When MgScPd5Pt in I212121 is calculated with MS1 (remark: doubtful: it includes the strain energy of another functional's geometry), the energy of mixing ΔE_mix (reference states: MgScPd₆ and MgScPt₆, both in space group P4/mmm) is -2.065 meV per atom.